Simulation summary

We ran r²SCAN on Rh$_{3}$Pt in C2/m, no. 12 and found that its CIE 1976 lightness is 92, its color coordinate a* is 0.00, its b* is 3 and its CIELAB chroma is 3.
We ran r²SCAN on CaIr$_{6}$Si$_{4}$ in P$\bar{6}$m2, no. 187 and found that its D(E$_{F}$) with spin-orbit interaction is 0.31 per eV per atom and its cohesive energy with SOC is 6.15 eV per atom.